DFT results

crystal & space group & system & theory & result \\
\hline
Zr$_4$Ta$_4$N$_{11}$ & P$\bar{1}$ & - & r²SCAN & mass density 7.82 g/cc; cohesive energy E$_c$ 7.02 eV per atom; total density of states (TDOS) at E$_F$ 0.188 per eV per atom \\
Rh$_8$In$_4$Ga$_4$H & P4/mmm & spin-restricted & r²SCAN & mass density 10.67 g/cc; cohesive energy E$_c$ 4.46 eV per atom; total density of states (TDOS) at E$_F$ 0.272 per eV per atom \\
Li2Sr3B26 & Pbam & - & r²SCAN & mass density 3.06 g/cc; formation energy with respect to competing phases 46 meV per atom; cohesive energy E$_c$ 5.85 eV per atom \\
Bi2Pt2AuTe4 & Pbca & - & r2SCAN+D4 & mass density 10.96 g/cc; formation energy with respect to competing phases 139 meV per atom; total density of states (TDOS) at E$_F$ 0.52 per eV per atom \\